DFT results

Formula; Symmetry; Method; Remark; Result
tetragonal BaScGaTe4; P-42m, tetragonal; DFT (PBEsol); -; "hole effective mass mh* harmonically averaged over directions 0.505 m_0; G_VRH 9.61 GPa; modulus of elasticity (Hill average) 25.45 GPa; C11 36.50 GPa; C12 11.78 GPa"
orthorhombic Zr2TiSiO8; C222, orthorhombic; hybrid DFT (HSE06); doubtful; hole effective mass mh* harmonically averaged over directions 2.842 m_0
VCoSi; F-43m; hybrid DFT (HSE06); doubtful; hole effective mass mh* harmonically averaged over directions 0.780 m_0
cubic RbCaIrH6; F-43m, cubic; DFT (LDA); -; "hole effective mass mh* harmonically averaged over directions 6.186 m_0; G_VRH 11.63 GPa; modulus of elasticity (Hill average) 31.92 GPa; C11 70.90 GPa; C12 27.28 GPa"
Cs2Sr2BiAs; P4mm; mTASK; doubtful; hole effective mass mh* harmonically averaged over directions 1.437 m_0
Ga2CO; I-42d; DFT (r2SCAN); -; hole effective mass mh* harmonically averaged over directions 0.900 m_0
rhombohedral Pb4MgS5; R-3m, rhombohedral; DFT (LDA); doubtful: the gap is so narrow that the bands may be inverted; hole effective mass mh* harmonically averaged over directions 0.162 m_0
rhombohedral SrAlInSnO6; R3, rhombohedral; DFT (r2SCAN); doubtful; hole effective mass mh* harmonically averaged over directions 2.680 m_0
BeZn4S3Se2; R3m; PBEsol+D3(BJ); -; hole effective mass mh* harmonically averaged over directions 0.377 m_0
rhombohedral Pb7S5SeTe; R3m, rhombohedral; DFT (PBEsol); doubtful: the gap is so narrow that the bands may be inverted; hole effective mass mh* harmonically averaged over directions 0.105 m_0
orthorhombic ZnPb4SSe4; Imm2, orthorhombic; HISS; doubtful; hole effective mass mh* harmonically averaged over directions 0.207 m_0
trigonal CaTlSbCl6; P312, trigonal; DFT (r2SCAN); -; hole effective mass mh* harmonically averaged over directions 1.541 m_0
monoclinic K2LiAgThO4; Cm, monoclinic; r2SCAN+D4; doubtful; hole effective mass mh* harmonically averaged over directions 3.903 m_0
cubic Be3HgS4; P-43m, cubic; TASK; -; hole effective mass mh* harmonically averaged over directions 0.539 m_0
orthorhombic TiSiO4; Cmmm, orthorhombic; vdW-DF2; -; hole effective mass mh* harmonically averaged over directions 1.843 m_0
orthorhombic Fr2Cs2CuBr3; Cmmm, orthorhombic; DFT (r2SCAN); doubtful; hole effective mass mh* harmonically averaged over directions 2.026 m_0
rhombohedral CsIrS2; R-3m, rhombohedral; DFT (PBEsol); -; "hole effective mass mh* harmonically averaged over directions 0.719 m_0; G_VRH 45.25 GPa; modulus of elasticity (Hill average) 113.8 GPa; C11 178.3 GPa; C12 51.13 GPa"
rhombohedral GeSbS3; R-3, rhombohedral; r2SCAN+D3(BJ); -; hole effective mass mh* harmonically averaged over directions 0.867 m_0
half-Heusler TiPdGe; -; MS2; -; hole effective mass mh* harmonically averaged over directions 0.816 m_0
monoclinic K2ScSbTe2S2; P2/m, monoclinic; r2SCAN+rVV10; doubtful; hole effective mass mh* harmonically averaged over directions 0.473 m_0
monoclinic Hf2SnS6; C2/m, monoclinic; HSE06+D3(BJ); -; "hole effective mass mh* harmonically averaged over directions 0.588 m_0; G_VRH 28.55 GPa; modulus of elasticity (Hill average) 70.45 GPa; Poisson's ratio (Hill) 0.234"
Mg2Ge2PSb3; C2; DFT (r2SCAN); -; "hole effective mass mh* harmonically averaged over directions 0.168 m_0; maximum phonon frequency at Γ (simulation cell) 349.6 cm⁻¹"
tetragonal Sr3Ga2O6; I4/mmm, tetragonal; DFT (PBEsol); -; "hole effective mass mh* harmonically averaged over directions 1.080 m_0; G_VRH 57.38 GPa; modulus of elasticity (Hill average) 148.9 GPa; C11 180.1 GPa; C12 136.8 GPa"
monoclinic ordered Cs0.5RbK0.5AuBi; Pm, monoclinic; mBEEF; -; "hole effective mass mh* harmonically averaged over directions 2.074 m_0; mixing energy relative to CsK3Au2Bi2 and CsRb3Au2Bi2 in the Pm structure -0.369 meV per atom"